Calculated properties

[rev-vdW-DF2] Zr₂IClBr₄ (Cm), Cm order with 33% unlike pairs (remark: doubtful: it relaxed to a cell whose proportions differ from the given one's by over 8%): mean atomic volume = 31.4 A^3/atom
[DFT-PBEsol] TaNiPd (Pmmn): near-Fermi-level density of states (DOS, window half-width ≈ 0.4 eV) = 0.529 states/eV per atom
[DFT-PBEsol] Fe₁₀Si (C2/m), spins ferromagnetic: near-Fermi-level density of states (DOS, window half-width ≈ 0.4 eV) = 0.906 states/eV per atom, spin polarisation near the Fermi level = 23.81 %, maximum local spin moment = 2.172 Bohr magnetons
[hybrid DFT (HSE06)] TiAl₂ (P6₄22): E_f = -0.13 eV per atom